Simulation summary

formula; space group; system; experimental value; functional; remark; result
KAlICl3; Pnma, No. 62; -; -; DFT (r2SCAN); -; formation energy -1.8 eV per atom
YScGe; I4/mmm, No. 139; -; -; DFT (r2SCAN); -; magnetic moment 0.3 μB per atom
RbKTe; P4/nmm, No. 129; -; -; r²SCAN+rVV10; -; formation energy -1.2 eV per atom
Rb2CuP3S9; P-1, No. 2; -; -; HSEsol; -; computed band gap 3.2 eV
Cs6Na2Sn; Fm-3m, No. 225; -; -; DFT (PBE); -; volume 86 Å³ per atom
Li2Sr2MnN4; C2/c, No. 15; -; -; DFT (r2SCAN); -; formation energy -0.8 eV per atom
ordered Cs0.8Rb0.2Au; P4/m, No. 83; -; -; HSEsol; -; computed band gap 0.8 eV
LiSmSe2; R-3m, No. 166; -; -; r²SCAN+rVV10; -; "density 5.48 g/cm³; energy above competing phases -18 meV/atom"
CdHfO3; R3c, No. 161; -; -; hybrid DFT (HSE06); -; formation energy -2.6 eV per atom
Li3PbPS5; C2, No. 5; -; -; a learned potential, which relaxed it where DFT didn't; -; "volume, as a learned potential alone relaxes it 21.59 Å³ per atom; formation energy, as a learned potential alone relaxes it -0.870 eV per atom; energy above rivals, as a learned potential alone relaxes it 123 meV per atom"
tetragonal MnV2O4; I41/a, No. 88; -; -; r²SCAN+U; -; computed band gap 1.4 eV
ZrS3; P21/m, No. 11; gap: own, wavelength: 589, thickness: 500; -; r²SCAN with independent particles and r²SCAN's gap, where absorption reaches 1 per μm; 0.43 eV above the gap; photon energy at which absorption reaches 1 per μm 1.93 eV
defect chalcopyrite CdAl2Se4; I-4; -; -; DFT (PBE); -; magnetic moment 0.0 μB per atom
Na4Li6Cr5F24; P-4; -; -; r²SCAN+U; the magnetic order is undecided; magnetic moment 0.4 μB per atom
Th2Co9Ni8; R-3m, No. 166; -; -; DFT (r2SCAN); -; "largest atomic moment 1.83 μB; magnetisation 0.85 T; size of the spin polarisation at Fermi level 49 %; lead of parallel spins over the best other order 21 meV per magnetic atom"
FeTiO3; P-1, No. 2; -; FeTiO3 (ilmenite, R-3): density = 4.79 g/cm³; r²SCAN+U; -; density 4.77 g/cm³
CsPbBr2Cl; Pnma, No. 62; -; -; r²SCAN+rVV10; -; magnetic moment 0.0 μB per atom
Zn2Al3As3Te2; Imm2, No. 44; -; -; r²SCANh; -; volume 25 Å³ per atom
BeV2O6; I-42d; -; -; hybrid DFT (HSE06); -; computed least direct gap 3.69 eV
Tl3SbS3; R3m, No. 160; -; -; HSEsol; -; formation energy -0.3 eV per atom
HgIF; P4/nmm, No. 129; -; -; hybrid DFT (HSE06); -; computed least direct gap 0.50 eV
ScTa3Rh4; P4/mmm; -; -; DFT (PBE); -; computed band gap 0.0 eV
Z-phase CrNbN; -; -; -; DFT (r2SCAN); -; formation energy -0.8 eV per atom
Li2V(PO4)F; C2/c, No. 15; -; -; r²SCAN+U; -; formation energy -2.6 eV per atom